According to rev-vdW-DF2, CoI₂* dissociation to CoI* + I* on the CoSi(100) surface exposing both Co and Si (remark: this method puts whole depositions too far uphill) has a ΔE_rxn (species adsorbed separately) of 0.61 eV.

According to RPBE ΔSCF on r2SCAN+rVV10 geometries, a surface Ru atom (bonded to 6 Al and 4 Ru, and to Cl of the adsorbate; 0.1 Å above the adsorbate-free surface's top heavy atom; one of 2 alike) beside reacted AlMe2Cl (split into C2H6Al (on Ru) and Cl (on Al and Ru)) on pristine RuAl (110) facet (coverage 1.00 per nm²) (remark: its lab check passed, but had no case like this; other products may be lower) has a XPS chemical shift of Ru 3d5/2 from the substrate component of -0.05 eV.

At the r2SCAN+rVV10//rev-vdW-DF2 level, the loss of one I atom from adsorbed SiH₂I₂ to the Mo(111) surface, leaving SiH₂I* and I* (remark: the same calculation in rev-vdW-DF2 missed its lab check; it probably has a faster way to split; no saddle, as the path falls straight to the products; a reactant or product has no intact minimum; further bonds break past the saddle) shows an Ea along the proposed path (from the adsorbed reactant) of 0.26 eV and an Ea,app along the proposed path (gas-phase reactant as reference) of -1.11 eV.

At the r²SCAN level, an O atom (bonded to 1 Ga and 3 Zn; 3.49 Å from the defect) at interstitial H (charge +1; as a hydroxyl; nearest metals Ga at 2.3 Å, Zn at 2.6 Å, In at 2.6 Å, Zn at 3.1 Å and Zn at 3.4 Å) in amorphous InGaZnO4 of low density (5.24 g/cm³) (remark: not checked against measurements; a learned potential made the glass; without the cell's charged background, about 0.2 eV higher per unit of positive charge; with the core hole its sign may differ) shows an initial-state chemical shift of the O 1s binding energy from its mean in the defect-free film of 0.05 eV and an initial-state O 1s core-level shift (CLS) from the same atom's binding energy in the pristine structure of 0.19 eV.